Simulation summary

Formula & Symmetry & Theory & Density [g/cm^3] & Mean nearest-neighbour (NN) spacing [angstrom] & Unit-cell parameter a [angstrom] & Lattice constant c [angstrom] & Mean first-shell distance ⟨R⟩ for the Pb site [angstrom] \\
\hline
Pb2Si6C7Ge & P3m1 & PBEsol & 5.616 & 1.978 & 3.202 & 24.62 & 2.230 \\